Calculated properties

Q: What does r²SCAN+U give for MgZnNiMnTi4O12 (P1, #1)?
A: The per-atom electron population of the occupied Ti(3d) states is 1.9, the centroid of the occupied Ti 3d PDOS (E_VBM = 0) is -4.14 eV, the per-atom electron population of the occupied O(2p) states is 5.1 and the centroid of the occupied O 2p PDOS (E_VBM = 0) is -3.54 eV.

Q: What does r2SCAN meta-GGA give for CuNiSe4 (C2/m, #12)?
A: The per-atom electron population of the occupied Cu(3d) states is 9.5, the occupied Cu 3d band center relative to the Fermi level is -3.34 eV, the per-atom electron population of the occupied Ni(3d) states is 8.6, the occupied Ni 3d band center relative to the Fermi level is -2.71 eV, the per-atom electron population of the occupied Se(4p) states is 4.3 and the occupied Se 4p band center relative to the Fermi level is -3.70 eV.

Q: What does r2SCAN meta-GGA give for Hf2Zn2Sn (Cmmm, #65)?
A: The per-atom electron population of the occupied Sn(5p) states is 3.1 and the occupied Sn 5p band center relative to the Fermi level is -3.77 eV.

Task: estimate the r²SCAN+rVV10 result for Ba2ZrSe4 (I4/mmm, #139).
Answer: per-atom electron population of the occupied Ba(5p) states 6.0, centroid of the occupied Ba 5p PDOS (E_VBM = 0) -12.75 eV, per-atom electron population of the occupied Zr(4d) states 2.8, per-atom electron population of the occupied Se(4p) states 5.0 and centroid of the occupied Se 4p PDOS (E_VBM = 0) -1.85 eV

Q: What does r2SCAN meta-GGA give for Ba2Sr3Al6 (P-6m2, #187)?
A: The per-atom electron population of the occupied Ba(5p) states is 6.0, the occupied Ba 5p band center relative to the Fermi level is -14.17 eV, the per-atom electron population of the occupied Al(3p) states is 2.7 and the occupied Al 3p band center relative to the Fermi level is -1.88 eV.

Q: What does r2SCAN meta-GGA give for Mg3Pd3AgZn2 (P-62m, #189)?
A: The per-atom electron population of the occupied Pd(4d) states is 9.6, the occupied Pd 4d band center relative to the Fermi level is -3.10 eV, the per-atom electron population of the occupied Ag(4d) states is 9.9, the occupied Ag 4d band center relative to the Fermi level is -5.77 eV, the per-atom electron population of the occupied Zn(3d) states is 10 and the occupied Zn 3d band center relative to the Fermi level is -7.51 eV.

Task: estimate the r²SCAN+rVV10 result for Pr9Sb5O5 (P4/n).
Answer: per-atom electron population of the occupied O(2p) states 4.8 and occupied O 2p band center relative to the Fermi level -5.32 eV

Task: estimate the r²SCAN+rVV10 result for Al2Se2IBr (Cm, #8).
Answer: per-atom electron population of the occupied Al(3p) states 1.6, per-atom electron population of the occupied Se(4p) states 4.5, centroid of the occupied Se 4p PDOS (E_VBM = 0) -2.97 eV, per-atom electron population of the occupied I(5p) states 5.3, centroid of the occupied I 5p PDOS (E_VBM = 0) -1.84 eV and per-atom electron population of the occupied Br(4p) states 5.4

Task: estimate the r2SCAN meta-GGA result for Ca3NF3 (Pm-3m, #221).
Answer: per-atom electron population of the occupied N(2p) states 5.0, centroid of the occupied N 2p PDOS (E_VBM = 0) -1.05 eV, per-atom electron population of the occupied F(2p) states 5.8 and centroid of the occupied F 2p PDOS (E_VBM = 0) -6.06 eV

Task: estimate the r2SCAN meta-GGA result for Ho2UO6 (Immm).
Answer: per-atom electron population of the occupied Ho(5d) states 1.1, centroid of the occupied Ho 5d PDOS (E_VBM = 0) -2.92 eV, per-atom electron population of the occupied U(6d) states 1.5, centroid of the occupied U 6d PDOS (E_VBM = 0) -3.78 eV, per-atom electron population of the occupied U(5f) states 2.4 and centroid of the occupied U 5f PDOS (E_VBM = 0) -1.95 eV

Q: What does r2SCAN meta-GGA give for ScTc2Be9 (P63/mmc, #194)?
A: The per-atom electron population of the occupied Sc(3d) states is 1.8, the occupied Sc 3d band center relative to the Fermi level is -2.31 eV, the per-atom electron population of the occupied Tc(4d) states is 5.9 and the occupied Tc 4d band center relative to the Fermi level is -2.86 eV.

Q: What does r2SCAN meta-GGA give for Ba3Al2F12 (Pnnm, #58)?
A: The per-atom electron population of the occupied Ba(5p) states is 5.9, the centroid of the occupied Ba 5p PDOS (E_VBM = 0) is -8.82 eV, the per-atom electron population of the occupied Al(3p) states is 0.5, the centroid of the occupied Al 3p PDOS (E_VBM = 0) is -4.00 eV, the per-atom electron population of the occupied F(2p) states is 5.8 and the centroid of the occupied F 2p PDOS (E_VBM = 0) is -2.12 eV.